Q: What does r²SCAN give for TaWCoSn (I4/mmm)?
A: The bulk elastic modulus is 157 GPa.

Q: What does r²SCAN give for BaIr2GeSi (P4/nmm)?
A: The bulk elastic modulus is 81 GPa.